First-principles data

[DFT-r2SCAN] SnO2 (P42/mnm) with W on 6.25% of the Sn sites (1.7×10²¹ cm⁻³), periodic array of neutral dopants, at the undoped r2SCAN lattice, no spin-orbit coupling (remark: not checked against measurements; one dopant per cell can't show mixed charge states; dopant states pin the Fermi level, so the carrier count is an estimate): free-electron-to-donor ratio n/ND = 0.53
[r²SCAN + Landauer transport] O at the Σ5 (310)[001] symmetric tilt grain boundary in fcc Rh, at interstitial sites, 4.38 atoms nm⁻² of solute (remark: this method missed its lab check on pure metals' clean boundaries; the solute changed the boundary's structure; the functionals differ widely on the added resistance; may not be converged): solute-induced increase in specific grain boundary resistance = 0.037 fΩ m², AR = 0.562 fΩ m², ⟨R⟩, average electron reflection probability = 57.1 %, Landauer conductance per unit area = 1.016 ×10¹⁵ S/m²
[PBEsol at r²SCAN's lattice] zinc-blende GaP (F-43m), interstitial P, charge +1, Cs symmetry, local vibrational mode: the 2nd highest of 6 found about its light atoms, mainly a stretch of Ga-P (remark: further local modes may be missing): harmonic mode frequency ω (64-site supercell, Brillouin zone sampled at one point) = 441 cm-1
[rev-vdW-DF2] hydroxyl-terminated α-Al2O3(0001) (bridging OH, 15.3 nm⁻²), ordered monolayer of the silanetriol C2H8O3Si (O-H* + R-Si(OH)3 → O-Si(OH)2R* + H2O, R = ethyl), Γ = 5.11 molecules nm⁻², 1/cell (remark: this kind of calculation missed its lab check; the silanes aren't cross-linked): molecular layer thickness, taken as the vertical distance from the uncoated surface's top atom to the layer's top atom, H not counted = 4.6 Å
[ωB97X-D3(BJ)] gaseous ZnBr, name: zinc monobromide: E_ZPE = 0.017 eV, harmonic frequency = 282 cm-1
[RPBE//rev-vdW-DF2] HN(CH3)2 adsorbed at the Al-terminated γ-TiAl(110) surface (remark: the same calculation in rev-vdW-DF2 missed its lab check): ΔE_ads (negative for stable adsorption) = -0.56 eV, formation energy E_f with respect to gaseous CH4, NH3 and H2 = 1.64 eV
[transition-state theory on rev-vdW-DF2//r²SCAN+rVV10] F/NH-terminated β-Si3N4(0001) (6.0 F/nm², 6.0 NH/nm²), ligand transfer F* + HCl → Cl* + HF, which hands Cl to a top Si atom (originally bonded to 3 N and 1 F), cell area 1.50 nm² (remark: r2SCAN+rVV10 missed its lab check on barriers): base-10 logarithm of the forward rate per unoccupied site in s⁻¹, from the gas at 1 Torr, 150 °C = -19.3, base-10 logarithm of the forward rate per unoccupied site in s⁻¹, from the gas at 1 Torr, 250 °C = -15.1, base-10 logarithm of the forward rate per unoccupied site in s⁻¹, from the gas at 1 Torr, 350 °C = -12.3, log10 k (k in s⁻¹) at 150 °C, starting from the adsorbed state = -12.2, log10 k (k in s⁻¹) at 250 °C, starting from the adsorbed state = -7.7, log10 k (k in s⁻¹) at 350 °C, starting from the adsorbed state = -4.6
[r²SCAN+rVV10] EtOH adsorbed on bare β-Ga2O3(010), coverage 0.73 per nm², intact (remark: the surface is metastable, as it has a lower form): shortest adsorbate–surface O–Ga distance = 1.94 Å, shortest H···O hydrogen-bond distance in O-H···O, adsorbate as donor = 1.47 Å, largest change in O–H bond distance upon adsorption = 0.093 Å, largest change in C–O bond distance upon adsorption = 0.028 Å
[DFT-r2SCAN] the Σ27 (115)[1-10] symmetric tilt grain boundary in rock-salt TiC (remark: not checked against measurements): grain boundary energy = 1.878 J/m², V_exc per unit area = 0.41 Å
[RPBE//rev-vdW-DF2] Al(CH3)3F* + TiF3* → Al(CH3)2F* + Ti(CH3)F3* on Al3Ti(110) (Al termination) (remark: this method puts whole depositions too far uphill): ΔE_rxn (species adsorbed separately) = -0.64 eV
[DFT-r2SCAN] InGaZnO4 in the amorphous state, In atom (neighbours O at 2.05, 2.11, 2.15, 2.17 and 2.20 Å; nearest metal Zn at 3.01 Å; 2.26 Å from the defect) at an O vacancy (charge +2; the missing O was bonded to 2 In, 1 Ga and 1 Zn; nearest metals In at 2.3 Å, In at 2.3 Å, Zn at 2.5 Å, Ga at 2.9 Å and Ga at 3.2 Å) (remark: not checked against measurements; a learned potential made the glass; without the cell's charged background, about 0.2 eV higher per unit of positive charge; with the core hole its sign may differ): initial-state In 1s core-level binding energy shift relative to the In average in the defect-free film = 0.51 eV, initial-state In 1s core-level shift (CLS) from the same atom's binding energy in the pristine structure = 0.63 eV
[RPBE//rev-vdW-DF2] AlH3(N(CH3)3) adsorbed on Al/Ni-terminated NiAl(110) precovered with 3.2 CH2CHCH2 per nm², 0.94 nm² cell (remark: the same calculation in rev-vdW-DF2 missed its lab check on clean surfaces): ΔE_ads (negative for stable adsorption) = -0.09 eV, ΔΔE_ads vs. clean surface (positive = weaker binding) = 0.97 eV